We ran MS2 on an atomically thin sheet of GeSb2S4 (remark: doubtful) and found that its electron affinity (EA) is 4.91 eV.
We ran vdW-DF on an atomically thin sheet of WSSe (two layers, parallel, Se over W) (remark: doubtful) and found that its electron affinity (EA) is 5.24 eV.
We ran LDA on an atomically thin sheet of SnS2 and found that its electron affinity (EA) is 5.40 eV.
We ran rev-vdW-DF2 on an atomically thin sheet of Ge2Sb2S5 (two layers, turned 180°, S over a deeper S) and found that its electron affinity (EA) is 5.08 eV.
When an atomically thin sheet of Bi2Se2Te (two layers, parallel, Se over Te) is calculated with r²SCAN, the electron affinity (EA) is 4.73 eV.
When an atomically thin sheet of CdF2 (two layers, parallel, F over F) is calculated with PBE+D3(BJ), the electron affinity (EA) is 5.23 eV.
We ran PBE+D3(BJ) on a sheet of CdI2 and found that its electron affinity (EA) is 3.83 eV.
When an atomically thin sheet of InGaSSe (two layers, turned 180°, Se over In) is calculated with PBE+D3(BJ) (remark: doubtful), the electron affinity (EA) is 4.93 eV.
We ran HSEsol on an atomically thin sheet of PtSe2 (two layers, turned 180°, Se over Se) and found that its electron affinity (EA) is 4.52 eV.
When an atomically thin sheet of BiSbSe2Te (two layers, turned 180°, Se over Se) is calculated with PBE+D3(BJ), the electron affinity (EA) is 4.67 eV.
We ran r²SCAN on a sheet of BiAsSe2Te (two layers, turned 180°, Te over Se) (remark: doubtful) and found that its electron affinity (EA) is 5.29 eV.
We ran PBE0@PBE on an atomically thin sheet of InGaSeTe (remark: doubtful) and found that its electron affinity (EA) is 3.89 eV.
When an atomically thin sheet of Sb2Se3 (two layers, turned 180°, Se over Se) is calculated with PBE0@PBE, the electron affinity (EA) is 4.43 eV.
We ran HSE06@PBE on a sheet of MoSe2 (two layers, parallel, Se over Se) and found that its electron affinity (EA) is 3.55 eV.
We ran HSE06 on a sheet of WSTe (remark: doubtful) and found that its electron affinity (EA) is 2.90 eV.
We ran PBE+D3(BJ) on an atomically thin sheet of SiSSe (remark: doubtful) and found that its electron affinity (EA) is 5.23 eV.
We ran PBE+D3(BJ) on an atomically thin sheet of InSe (two layers, turned 180°, Se over a hollow) and found that its electron affinity (EA) is 4.60 eV.
We ran LDA on an atomically thin sheet of ScBiSe2Te (two layers, turned 180°, Te over a deeper Se) (remark: doubtful) and found that its electron affinity (EA) is 4.02 eV.
When an atomically thin sheet of MoTe2 (two layers, turned 180°, Te over a hollow) is calculated with r²SCAN, the electron affinity (EA) is 3.87 eV.
We ran LDA on a sheet of Ga2TeSe (two layers, turned 180°, Se over a hollow) (remark: doubtful) and found that its electron affinity (EA) is 4.27 eV.
We ran PBEsol+D3(BJ) on an atomically thin sheet of ordered InSe0.5S0.5 (two layers, turned 180°, S over Se) (remark: doubtful) and found that its electron affinity (EA) is 4.27 eV.
We ran PBEsol on a sheet of Sb2SeTe2 (two layers, turned 180°, Se over a deeper Te) (remark: doubtful) and found that its electron affinity (EA) is 4.13 eV.
We ran r²SCAN on an atomically thin sheet of WSeTe (remark: doubtful) and found that its electron affinity (EA) is 3.18 eV.
When an atomically thin sheet of InTe is calculated with r²SCAN, the electron affinity (EA) is 3.71 eV.